## Ruddlesden-Popper Ba2ZrO4 (I4/mmm)
HSE06 results
remark: with a line 95% as strong at 322 cm⁻¹
strongest infrared line in HSE06: 225 cm⁻¹